Relaxed structures from a DFT study of the reaction AlH(CH3)2* → Al(CH3)2* + H* on Al-terminated RuAl(100) precovered with 1.9 PF3 per nm²

They can include metastable forms and reference structures, such as a clean host or a free molecule. Learned potentials proposed many of the starting structures, and made any amorphous part.

A slab (Al48F6P2Ru36), relaxed in rev-vdW-DF2 with the first 48 atoms held:
92
Lattice="10.7907 0 0 -4.1503 9.9606 0 0 0 25" pbc="T T F"
Al 0 0 6
Al 4.15 0.83 6
Al 8.3 1.66 6
Al 1.66 2.49 6
Al 5.81 3.32 6
Al -0.83 4.15 6
Al 3.32 4.98 6
Al 7.471 5.81 6
Al 0.83 6.64 6
Al 4.98 7.471 6
Al -1.66 8.3 6
Al 2.49 9.131 6
Ru 2.075 0.415 7.496
Ru 6.225 1.245 7.496
Ru -0.415 2.075 7.496
Ru 3.735 2.905 7.496
Ru 7.886 3.735 7.496
Ru 1.245 4.565 7.496
Ru 5.395 5.395 7.496
Ru -1.245 6.225 7.496
Ru 2.905 7.056 7.496
Ru 7.055 7.886 7.496
Ru 0.415 8.716 7.496
Ru 4.565 9.546 7.496
Al 0 0 8.993
Al 4.15 0.83 8.993
Al 8.3 1.66 8.993
Al 1.66 2.49 8.993
Al 5.81 3.32 8.993
Al -0.83 4.15 8.993
Al 3.32 4.98 8.993
Al 7.471 5.81 8.993
Al 0.83 6.64 8.993
Al 4.98 7.471 8.993
Al -1.66 8.3 8.993
Al 2.49 9.131 8.993
Ru 2.075 0.415 10.489
Ru 6.225 1.245 10.489
Ru -0.415 2.075 10.489
Ru 3.735 2.905 10.489
Ru 7.886 3.735 10.489
Ru 1.245 4.565 10.489
Ru 5.395 5.395 10.489
Ru -1.245 6.225 10.489
Ru 2.905 7.056 10.489
Ru 7.055 7.886 10.489
Ru 0.415 8.716 10.489
Ru 4.565 9.546 10.489
Al 4.144 0.825 11.976
Al 8.307 1.665 11.976
Al 1.673 2.51 11.962
Al 5.808 3.347 11.991
Al -0.833 4.142 11.976
Al 3.344 5.016 12.013
Al 7.445 5.802 11.991
Al 0.856 6.648 11.991
Al 4.957 7.435 12.014
Al -1.658 8.309 11.976
Al 2.493 9.104 11.991
Al 6.627 9.941 11.963
Ru 6.226 1.245 13.445
Ru -1.245 6.226 13.445
Ru 2.066 0.421 13.482
Ru -0.406 2.069 13.482
Ru 3.763 2.912 13.525
Ru 7.877 3.741 13.532
Ru 1.241 4.593 13.525
Ru 7.06 7.857 13.526
Ru 0.424 8.709 13.532
Ru 4.538 9.539 13.526
Ru 5.442 5.364 13.659
Ru 2.859 7.086 13.659
Al 1.663 2.493 14.755
Al 3.309 4.963 14.83
Al 4.992 7.488 14.83
Al 6.639 9.957 14.755
Al 4.086 0.814 14.854
Al 8.367 1.676 14.859
Al -0.819 4.085 14.855
Al -1.67 8.368 14.859
Al 5.863 3.198 14.97
Al 7.603 5.809 14.97
Al 0.697 6.642 14.971
Al 2.438 9.253 14.97
F 4.196 0.878 16.647
F 8.261 1.613 16.648
F -0.802 4.211 16.647
F -1.689 8.247 16.648
P 6.221 1.244 16.757
P -1.243 6.222 16.758
F 6.223 1.245 18.375
F -1.237 6.222 18.376
